Simulation summary

At the r2SCAN+rVV10 level, SiMe3Cl adsorbed on diamond(100)-(2×1), with one H on each dimer atom (adsorbed as the whole molecule, 0.99 per square nanometre) shows a Bader charge on the adsorbate (net, positive for electron loss) of 0.00 e and a change in vacuum level on adsorption of -0.28 eV.
At the ωB97X-D3(BJ) level, gaseous Al(OSiH2OSiH2OSiH2CH3)(CH3CH(CH3)O)(CH3) shows a permanent dipole moment of 2.87 D.
According to LDA, bilayer WSe2 (0° twist, sliding from AbA BcB to AbA CaC) (-1% in-plane biaxial strain, sites labeled bottom to top, uppercase for anions and lowercase for cations) (remark: not checked against measurements) has a 2D elastic stiffness c11 (single layer) of 144.7 N/m and a 2D elastic stiffness c12 (single layer) of 24.9 N/m.
According to r2SCAN-D4/SMD//B3LYP-D4, the wet-etch step in which aqueous OH⁻ breaks the Si-N bond of the SiCN cluster model Si(OH)3-NHSi(CH3)3 (1 M etchant, 3 more waters treated explicitly, associative channel) (remark: this method missed its lab check) has a ΔG_PC relative to isolated reactants (T = 25 °C) of -47.9 kJ/mol.
According to HSE06 on r2SCAN geometries, a Zn atom (bonded to 4 O; 3.59 Å from the defect) at an O vacancy (charge +2; the missing O was bonded to 3 In; nearest metals In at 2.3 Å, In at 2.5 Å, In at 2.7 Å, In at 3.2 Å and Ga at 3.5 Å) in InGaZnO4 quenched into the amorphous state at 270 K ps⁻¹ (remark: such values missed their lab check; a learned potential made the glass) has a C_Q(⁶⁷Zn) of 25.2 MHz.
At the PBEsol level, rs-MgO (16-f.u. supercell, 4 Mg replaced with Be) (epitaxial (111) film, in-plane biaxial strain of +1%, single quasirandom supercell with P1 symmetry, a ≤ b ≤ c in pseudocubic notation) (remark: not checked against measurements; for one orientation of the dopants; includes local shifts around the defects) shows an average polar displacement of Mg along a of 0.048 Å, a mean polar displacement Δ_Mg along b of 0.055 Å, an average Mg polar off-centering along c of 0.076 Å and an ionic polarization P_ion (nominal charges) of 52.0 μC/cm2.
According to PBEsol ΔSCF on r2SCAN+rVV10 geometries, a C atom (in CH3; bonded to 3 H, and to 3 Ru of the surface; one of 2 alike) of reacted InMe3 (split into CH3In (on Ru) and 2 × CH3 (on Ru)) on clean Ru(0001) surface (surface coverage 0.99 nm⁻²) (remark: not checked against measurements; other products may be lower) has a C 1s CLS (ref.: C bonded to 3 H and In in InMe3 gas, WF of adsorbate-free surface added) of -0.01 eV.
At the PBE0-D3(BJ) on r2SCAN+rVV10 geometries level, the reaction Zr-O + HCl → Zr-Cl + H-O of one molecule with one Zr-O bond in ZrO2 with an amorphous structure (one site selected for a low-lying transition state and product, d(Zr–O) = 1.94 Å, ∠Zr–O–Zr = 150°, attacked Zr with 6 O neighbors, leaving O with 2 Zr) (remark: a learned potential made the glass) shows a calculated band gap at Γ of the host cell before the molecule is added of 6.01 eV.
According to optB88-vdW//rev-vdW-DF2, the reaction cyclo[C(CH3)CHC(CH3)OSiO]* → SiOC(CH3)(CHC(CH3)(O))* on Rh(111) (remark: the same calculation in rev-vdW-DF2 missed its lab check) has an E_a from the adsorbed reactant of 0.49 eV.
According to r²SCAN, the O-site Cl dopant in amorphous InGaZnO (In/Ga/Zn = 2/3/1) (original O coordination: 1 Ga at 1.86 Å, 1 Zn at 2.05 Å, 2 In at 2.10 and 2.30 Å, electron chemical potential at the CBM, referred to half a molecule each of Cl2 and O2) (remark: a learned potential made the glass; not checked against measurements; one site in one model; the ion has left its site, so it's more like an interstitial near a neutral vacancy) has an E_f (q = -1) of 3.21 eV.
At the one-shot HSE06 on r2SCAN+rVV10 orbitals and geometries level, an unsupported (001) nanosheet of 3 cation layers taken from the Pbcn polymorph of GeO2 (isostructural with α-PbO2) (orientation given in the axes of a 4.3 × 5.3 × 4.8 Å cell, both faces clean) (remark: not checked against measurements) shows a bulk energy difference ΔE (parent crystal minus P42/mnm rutile) of 115 meV per cation.
At the RPBE//rev-vdW-DF2 level, the dissociation step *Al(CH3)Cl → *AlCl + *CH3 on the (111) facet of Ni (remark: this method puts whole depositions too far uphill) shows a reaction energy for separately adsorbed reactants and products of 0.02 eV.